Ti2ZrTa2Si5 in #160
functional: PBE
ρ: 6.601 g/cm³
average distance from each atom to its closest neighbor: 2.572 Å
unit-cell parameter a: 3.674 Å
lattice constant c: 44.50 Å
Zr-site bond length averaged over the 6 nearest neighbours: 2.682 Å

TaVO5 in Pmn21
functional: PBEsol
ρ: 5.743 g/cm³
average distance from each atom to its closest neighbor: 1.791 Å
unit-cell parameter a: 3.735 Å
unit-cell parameter b: 3.897 Å
lattice constant c: 12.39 Å
V-site bond length averaged over the 6 nearest neighbours: 1.930 Å